{"compound": "Ce₂Rb₃S₆Sr", "space_group": "#12", "method": "r²SCAN+rVV10", "barycentre of the filled part of the S 3p band referenced to the Fermi energy [eV]": -2.24}